Q: What does hybrid DFT (HSE06) give for a substitutional Ge impurity at the Al site (GeAl) (5-fold site) in hexagonal Al6CaPt4 [P-6m2, hexagonal] (1 out of 18)?
A: The density of states within about 0.4 eV of the Fermi level is 0.304 states/eV per atom.

Q: What does optPBE-vdW give for tetragonal Ir2Sc3Sn [P4/mmm, tetragonal]?
A: The density of states within about 0.4 eV of the Fermi level is 0.502 states/eV per atom.

Task: estimate the hybrid DFT (HSE06) result for orthorhombic CoSi3Sm [Fmm2, orthorhombic].
Answer: density of states within about 0.4 eV of the Fermi level 0.346 states/eV per atom and largest spin moment on one atom 5.268 μB

Task: estimate the DFT (r2SCAN) result for trigonal B2La3Rh9Sb [P-3m1, trigonal].
Answer: density of states within about 0.4 eV of the Fermi level 0.648 states/eV per atom

Task: estimate the DFT (LDA) result for hexagonal InMg2Ru [P63/mmc, hexagonal].
Answer: density of states within about 0.4 eV of the Fermi level 0.537 states/eV per atom

Q: What does DFT (r2SCAN) give for a substitutional Br impurity at the Te site (BrTe) (4-fold site) in rhombohedral Rh3Te8 [R-3, rhombohedral] (1 out of 24)?
A: The density of states within about 0.4 eV of the Fermi level is 0.298 states/eV per atom.

Q: What does hybrid DFT (HSE06) give for a neutral Sn vacancy (11-fold site) in Mg2Pd3Sn2 [R3m] (28-atom cell)?
A: The density of states within about 0.4 eV of the Fermi level is 0.268 states/eV per atom.

Task: estimate the HISS result for Hf4MoGe3 [C2/c].
Answer: density of states within about 0.4 eV of the Fermi level 0.331 states/eV per atom

Q: What does HSE12 give for orthorhombic BiIn2Ti5 [Fmmm, orthorhombic]?
A: The density of states within about 0.4 eV of the Fermi level is 0.498 states/eV per atom.

Q: What does WC give for a neutral H interstitial in MgGa12 [Im-3] (26-atom cell)?
A: The density of states within about 0.4 eV of the Fermi level is 0.369 states/eV per atom.

Q: What does optB86b-vdW give for a substitutional As impurity at the Cr site (AsCr) in cubic Cr2Ti [Fd-3m, cubic] (1 out of 16) (remark: doubtful: the average over energy may be far from the value at the Fermi level itself, and can even change the other way)?
A: The density of states within about 0.4 eV of the Fermi level is 0.815 states/eV per atom.

Task: estimate the hybrid DFT (HSE06) result for a substitutional Nb impurity at the Hf site (NbHf) (12-fold site) in trigonal As2GeHf6 [P31m, trigonal] (1 out of 18).
Answer: density of states within about 0.4 eV of the Fermi level 0.383 states/eV per atom

Q: What does rVV10 give for monoclinic S3TeZr2 [C2/m, monoclinic]?
A: The density of states within about 0.4 eV of the Fermi level is 0.230 states/eV per atom.

Task: estimate the r2SCAN+SOC result for orthorhombic Ag2Au3In [Pmmn, orthorhombic].
Answer: density of states within about 0.4 eV of the Fermi level 0.271 states/eV per atom

Task: estimate the DFT (PBEsol) result for Zn substituting for Ni in Rh7Ni [Fm-3m] (1 in 4).
Answer: density of states within about 0.4 eV of the Fermi level 1.357 states/eV per atom, spin polarisation near the Fermi level -4.40 %, net spin moment of the cell 6.905 μB and largest spin moment on one atom 0.883 μB

Q: What does DFT (r2SCAN) give for the (11-20) face of hexagonal HfPo [P63/mmc, hexagonal] (9.3 Å thick)?
A: The density of states within about 0.4 eV of the Fermi level is 0.559 states/eV per atom.

Task: estimate the DFT (PBEsol) result for a substitutional Ru impurity at the Co site (RuCo) in hexagonal Al3CoTi2 [P63/mmc, hexagonal] (16.7% Ru substitution).
Answer: density of states within about 0.4 eV of the Fermi level 0.977 states/eV per atom, spin polarisation near the Fermi level 2.61 %, net spin moment of the cell 8.492 μB and largest spin moment on one atom 0.475 μB

Task: estimate the hybrid DFT (HSE06) result for a substitutional Pt impurity at the Pd site (PtPd) (site 1 of 4) in trigonal Al9Pd13 [P-3m1, trigonal] (1 out of 26).
Answer: density of states within about 0.4 eV of the Fermi level 0.235 states/eV per atom

Q: What does hybrid DFT (HSE06) give for a substitutional Ta impurity at the Zr site (TaZr) in tetragonal BiScZr [I4/mmm, tetragonal] (1 out of 10)?
A: The density of states within about 0.4 eV of the Fermi level is 0.738 states/eV per atom.

Task: estimate the DFT (r2SCAN) result for NbMoNi2Al4 [P-4m2].
Answer: density of states within about 0.4 eV of the Fermi level 0.814 states/eV per atom

Q: What does DFT (PBEsol) give for Hf substituting for Sc in Sc2ZrCo3 [P4/mmm] (1 in 8)?
A: The density of states within about 0.4 eV of the Fermi level is 0.723 states/eV per atom, the spin polarisation near the Fermi level is 6.58 %, the net spin moment of the cell is 3.977 μB and the largest spin moment on one atom is 0.564 μB.

Task: estimate the DFT (PBEsol) result for triclinic Co2FeNi2 [P-1, triclinic].
Answer: density of states within about 0.4 eV of the Fermi level 1.151 states/eV per atom, spin polarisation near the Fermi level -53.90 % and largest spin moment on one atom 2.473 μB

Task: estimate the DFT (r2SCAN) result for ZrCo2Al [Fm-3m].
Answer: density of states within about 0.4 eV of the Fermi level 0.426 states/eV per atom, spin polarisation near the Fermi level 59.37 % and largest spin moment on one atom 0.798 μB

Task: estimate the DFT (PBEsol) result for a neutral Rh vacancy (VRh) (site 3 of 3) in tetragonal Pt2Rh5 [I4/mmm, tetragonal] (cell size N_atoms = 35).
Answer: density of states within about 0.4 eV of the Fermi level 1.425 states/eV per atom